Calculated properties

crystal & symmetry & system & theory & remark & result \\
\hline
Hf4CN3 & Pm-3m & - & DFT (PBEsol) & - & mean atomic volume 11.6 Å³/atom \\
PtTa2S4Se2 & C2/m & - & DFT (LDA) & doubtful: it includes the strain energy of another functional's geometry & formation energy from the elements -0.91 eV/atom \\
Rh$_3$In & Pm-3m & - & DFT (PBEsol) & - & DOS within ~0.2 eV of E$_F$ 1.154 states/eV per atom; ⟨v$_F$⟩ 2.901 10⁵ m/s; polarization-averaged intraband plasma energy 4.931 eV; direction-averaged resistivity scaling figure of merit (ρ$_{0λ}$) 7.955 10⁻¹⁶ Ω m² \\
In$_7$As$_2$Sb$_5$ & R3m & +0.75% strain applied along the [11-20] axis & PET-MAD-S 1.6 (machine-learned potential) & without LO-TO splitting & highest Γ-point phonon frequency 212 cm-1 \\